First-principles data

* copper (Cu) [Fm-3m, No. 225], solute Li atoms: PBEsol on r2SCAN geometries (remark: the same calculation in r2SCAN missed its lab check on differences between solutes) equilibrium activation enthalpy of vacancy-assisted diffusion, with its most stable site as the zero of energy 2.00 eV